First-principles data

the transition state in the aqueous cleavage of the Sn-O bond of SnF3-OSn(OH)3 (a cluster model of SnO2) by OH⁻ (3 further explicit waters, etchant at 1 mol/L, hydrolysis; at this point: Sn-O breaks) was studied in B3LYP-D4/C-PCM, where its d(Sn–O) for the bond to the leaving group equals 3.352 angstrom and its unsigned wavenumber of the imaginary mode equals 51 1/cm.